We ran DFT (r2SCAN) on interstitial F in alpha-quartz GeO2 (P3121) (remark: the guest may have taken a host atom's site; this charge state isn't settled) and found that its d_min(F–Ge), q = +3 is 1.88 Å.
We ran r²SCAN+rVV10 on F on the Se site in orthorhombic GeSe and found that its d_min(F–Ge), q = +1 is 2.01 Å, its off-center distance of the F dopant, charge state +1 is 0.82 Å, its d_min(F–Ge), q = -1 is 1.85 Å and its off-center distance of the F dopant, charge state -1 is 1.11 Å.
When interstitial F in Ge4Se3S (P-1) (an ordered alloy) is calculated with DD-RSH-CAM, the d_min(F–Ge), q = +1 is 1.72 Å and the d_min(F–Ge), q = -1 is 2.17 Å.